tetragonal Rh2SrB2N [I4/mmm, no. 139], K on the Sr site, on 1 of 5 sublattice sites / DFT (LDA) (remark: doubtful: it includes the strain energy of another functional's geometry) / substitution energy 2.55 eV
V2CGe MAX phase (11-20), t_film = 4.5 Å / DFT (r2SCAN) / surface energy 2.49 J/m²
trigonal Mo4Nb5 (10-10) [P-3m1, no. 164], t_film = 7.8 Å / PET-MAD-S 1.6 (machine-learned potential) / surface energy 2.86 J/m²
Sn2GeSi5 [P3m1], neutral Si-on-Ge antisite (site 2 of 2), 64-atom cell, from the pure elements / PET-MAD-S 1.6 (machine-learned potential) / defect formation energy 0.07 eV